DFT results

Task: estimate the HSE result for sodium bismuth hafnium oxide (NaBiHf2O6) in #44 (ε = +2% along [001], all other strain components zero) (remark: without LO-TO splitting).
Answer: maximum zone-center phonon frequency (no LO-TO splitting) 797 cm^-1

Q: What does GGA-PBEsol give for InGa2NAs2 in #44?
A: The vt (polycrystal) is 2.624 km/s and the ΘD (elastic) is 321.9 K.

Q: What does optB88-vdW give for potassium indium gallium sulfide (K2InGaS4) in #82?
A: The lowest ω_opt(Γ) (< 0 if imaginary) is 63.10 cm^-1.

Q: What does PET-OMAD-S (machine-learned potential) give for Ge9Sn5 in #160?
A: The compression modulus is 52 GPa.

Q: What does optB88-vdW give for La3AlS in Pm-3m?
A: The formation energy per atom is -0.86 eV atom⁻¹.

Task: estimate the PET-MAD-S 1.6 (machine-learned potential) result for LiNaMoSe4 in I-4.
Answer: volume per atom 32.1 Å³ per atom

Task: estimate the GGA-PBEsol result for magnesium zinc oxide (MgZn6O7) in #44.
Answer: formation energy per atom -1.63 eV atom⁻¹

Q: What does GGA-PBEsol give for wurtzite-derived Zn2PN3 (+2% equibiaxial strain in (010)) (remark: without LO-TO splitting)?
A: The maximum zone-center phonon frequency (no LO-TO splitting) is 945 cm^-1.

Q: What does HSE give for the Cu-Ag-Sn compound CuAgSn in #166?
A: The calculated VBM–CBM gap is 0.00 eV.

Task: estimate the HSE result for Hg4MgSe4Te in Imm2.
Answer: formation energy per atom -0.48 eV atom⁻¹

Q: What does PET-MAD-S 1.6 (machine-learned potential) give for Rb2AgRhF6 in Fm-3m?
A: The formation energy per atom is -2.27 eV atom⁻¹.

Q: What does HSE12 give for BaPt3 in R-3m (-4.5% uniaxial strain along [11-20])?
A: The density of states within about 0.2 eV of the Fermi energy is 0.315 states/eV per atom, the Fermi velocity averaged over the Fermi surface is 8.040 10⁵ m/s, the strain energy Es is 44.90 meV per atom and the uniaxial stress (+ tensile, − compressive) is -12.80 GPa.

Q: What does r²SCAN give for CsRbCa2Sb2 in P4mm (on the lattice of CsRbCa2Bi2)?
A: The static dielectric constant is 11.5.

Task: estimate the OFR2 result for famatinite-type Cu3AsSe4 ([001] axis strained uniaxially by -0.8%).
Answer: density of states within about 0.2 eV of the Fermi energy 0.324 states/eV per atom, strain energy Es 0.221 meV per atom and uniaxial stress (+ tensile, − compressive) -0.310 GPa

Q: What does PET-OMAD-S+D3(BJ) (machine-learned potential) give for HfZrPt2S6Se2 in Cm?
A: The formation energy per atom is -1.07 eV atom⁻¹.

Q: What does PET-MAD-S 1.6 (machine-learned potential) give for β-Sn3N4?
A: The shear modulus (VRH average) is 33.82 GPa, the Young's modulus E in the Hill approximation is 92.52 GPa, the elastic constant C11 is 151.3 GPa, the elastic constant C12 is 106.4 GPa, the elastic constant C13 is 71.86 GPa and the elastic constant C33 is 256.8 GPa.
Experiment gives Sn3N4 (γ, spinel, Fd-3m) a shear modulus of 64 GPa (nanoindentation).

Q: What does HSEsol give for the Co-In compound Co7In in #225?
A: The volume per atom is 12.1 Å³ per atom.

Q: What does GGA-PBEsol give for AgZn2 in P-3m1?
A: The formation energy per atom is -0.02 eV atom⁻¹.

Q: What does r²SCAN give for praseodymium chromium oxide (PrCrO3) in #167?
A: The net magnetization is 1.00 Bohr magnetons per atom.

Q: What does BLYP give for rubidium oxide (RbO) in #71?
A: The calculated smallest direct gap is 1.907 eV.

Task: estimate the N12 result for the Mg-Ti-Cr compound MgTi2Cr in #123 (remark: doubtful: the result may have an error that comes from the set-up or the analysis; without LO-TO splitting).
Answer: maximum zone-center phonon frequency (no LO-TO splitting) 361 cm^-1

Q: What does GGA-PBEsol give for Cs2SeCl4Br2 in #139 (+1.5% equibiaxial strain in (001))?
A: The lowest ω_opt(Γ) (< 0 if imaginary) is 38.43 cm^-1, the direction-averaged optical dielectric constant is 3.772, the n_avg (long-wavelength limit, mean over directions) is 1.942 and the optical birefringence (extraordinary minus ordinary) is 0.107.

Q: What does PET-MAD-S 1.6 (machine-learned potential) give for SrSnS2 in Cm?
A: The formation energy per atom is -1.49 eV atom⁻¹.

Q: What does r2SCAN+rVV10 give for Cr3Si-type V3Ge ([110] axis strained uniaxially by +2.4%)?
A: The calculated VBM–CBM gap is 0.00 eV.
When unstrained V3Ge (A15, Pm-3n) is measured, the band gap is 0 eV (a metal, no gap).